Calculated properties

DFT-LDA run on In2SiGeO7 (Imma) finished: harmonic average of the effective mass of holes over crystal directions = 4.059 m_0
PBEsol+U run on TiSiCO6 (P2) (remark: doubtful) finished: harmonic average of the effective mass of holes over crystal directions = 1.961 m_0